Q: What does DFT-r2SCAN give for the S_O-Al_Hf complex in monoclinic HfO2 (charge state -1, at the O site coordinated by 4 Hf at 2.14–2.25 Å)?
A: The Bader charge on a single Hf atom at 3.1 Å from the defect centre is 2.58 e, the Bader charge on a single Hf atom at 3.2 Å from the defect centre is 2.58 e, the Bader charge on a single O atom at 3.3 Å from the defect centre is -1.29 e, the Bader charge on a single Hf atom at 3.4 Å from the defect centre is 2.58 e, the Bader charge on a single Hf atom at 3.7 Å from the defect centre is 2.63 e and the Bader charge on a single O atom at 3.7 Å from the defect centre is -1.31 e.